Computed values

Within HISS+SOC, orthorhombic Ga1 Hf3 N2 (Immm, #71) is found to have a calculated electronic band gap of 0.00 eV.
tetragonal Cu1 O2 P1 (I-42d, #122) was studied in r2SCAN+D3(BJ)-ATM, where its calculated electronic band gap equals 0.00 eV.
Within HSE06 hybrid DFT, CuGeBi (F-43m) is found to have a calculated electronic band gap of 0.00 eV.
When Hf1 Se2 (P-3m1) is measured, the band gap is 1.13 eV. Within HSE06 hybrid DFT, orthorhombic Hf1 Se2 (Pnma, #62) is found to have a calculated electronic band gap of 0.84 eV.
Within DD-r2SCANH, rhombohedral Al1 S6 Sb2 Sc1 (R3m, #160) is found to have a calculated electronic band gap of 1.66 eV.
MnZnS2 (P-4m2) was studied in LDA+U, where its calculated electronic band gap equals 1.66 eV.
Within optB86b-vdW, Ga5PSb4 (R3m) (on the lattice of In5PSb4) is found to have a calculated electronic band gap of 0.00 eV.
rhombohedral Ga1 La1 Pd1 Si1 (R3m, #160) was studied in HSE06 hybrid DFT, where its calculated electronic band gap equals 0.00 eV.